At the PBE0@PBE level, cubic barium aluminum tantalate (Ba2AlTaO6) (Fm-3m, no. 225) shows a theoretical energy gap of 6.19 eV.

According to DFT-PBEsol, hexagonal ThAl2 (P6/mmm, no. 191) (-1.2% uniaxial strain along [0001]) has a theoretical energy gap of 0.00 eV.